{"compound": "C1 Cs1 F3 O1", "space_group": "#14", "method": "HSE", "computed minimum direct band gap [eV]": 8.06}
{"compound": "PbCuF6", "space_group": "P-1", "method": "HSE", "computed minimum direct band gap [eV]": 2.84}